Task: estimate the r2SCAN result for a Fe(Ru) center in RuTi (Pm-3m).
Answer: Bader charge on Fe -0.96 e, atomic magnetic moment of iron 0.67 μB, Ω_rel -2.8 Å^3, closest Fe-Ti contact 2.63 Å and closest Fe-Ru contact 3.05 Å

Task: estimate the r2SCAN result for vacancy-mediated Fe diffusion in tantalum heminitride (P-31m) (on Ta's site, paired with a vacancy of Ta).
Answer: Bader charge of Fe in the lowest-energy configuration 0.44 e, magnetic moment of Fe in the lowest-energy state 2.79 μB, relaxation volume in the lowest-energy state -7.4 Å^3 and closest Fe-N contact in the lowest-energy structure 2.07 Å

Task: estimate the r2SCAN result for an extra Fe atom in fluorosilicate glass (SiOF) with 7% F (charge -1, mean over cells' lowest sites) (remark: the glass is a bond-switching model).
Answer: Bader charge on the Fe atom 0.50 e and total magnetic moment 3 μB